At the r²SCAN level, Cr2BeB2 [No. 127] shows a largest atomic magnetic moment of 0.97 Bohr magnetons, a saturation magnetisation μ_0M_s of 0.57 T, an unsigned degree of spin polarisation at EF of 97 % and an energy of the lowest non-ferromagnetic order relative to the ferromagnetic state of 86 meV per magnetic atom.